Calculated properties

Formula	Case	Method	Remark	Minimum Zr-N distance between adsorbate Zr and surface N [Å]
Zr(NMe2)4 adsorbed on bare TiN(100)	0.86 intact molecules per nm²	rev-vdW-DF2	-	2.35
ZrCl₄ adsorbed on θ-TaN(0001) whose next N layer is fully replaced by NH	1.12 intact molecules per nm²	rev-vdW-DF2	an idealized termination	2.31